DFT-r2SCAN predicts that MgZn4O5 [R-3m] (-1% biaxial strain in the (0001) plane) has a strain normal to the (0001) plane of 0.744 %.
DFT-PBEsol predicts that YFe2 intermetallic [P63/mmc, No. 194] (biaxially strained by +0.75% in the (0001) plane) has a strain normal to the (0001) plane of -0.626 %.
DFT-PBE gives Sc3Ga2AlN6 (scandium gallium aluminum nitride) [P3m1, No. 156] (biaxially strained by -1.5% in the (0001) plane) a strain normal to the (0001) plane of 1.418 %.
DFT-PBE predicts that Hf2Zr3N5 (hafnium zirconium nitride) [R-3m, No. 166] (biaxially strained by +3% in the (0001) plane) has a strain normal to the (0001) plane of -2.365 %.
DFT-PBEsol predicts that LaPrCl6 (lanthanum praseodymium chloride) [P-6, No. 174] (biaxially strained by +0.8% in the (0001) plane) has a strain normal to the (0001) plane of -0.681 %.
DFT-PBE predicts that In2GaAlO6 (indium gallium aluminum oxide) [P-6m2, No. 187] (biaxially strained by +0.5% in the (0001) plane) has a strain normal to the (0001) plane of -0.450 %.
DFT-PBE gives Fe2Ni intermetallic [P-3m1, No. 164] (biaxially strained by -3.6% in the (0001) plane) a strain normal to the (0001) plane of 2.027 %.
PBE+D3(BJ) gives Bi2SbTe3 [P3m1, No. 156] (biaxially strained by +2% in the (0001) plane) a strain normal to the (0001) plane of -2.187 %.